With LDA on r2SCAN+rVV10 geometries, we obtain for the 180° domain wall on (100) in polar orthorhombic (Pca21) ZrO₂ (with the tetragonal pattern reversed and the polar layers in register, at -3% biaxial strain across the polar axis) (remark: not checked against measurements) a DW energy of 88.1 mJ/m² and a barrier for the whole wall to move one step with oxygen crossing the cation plane of 68.6 mJ/m².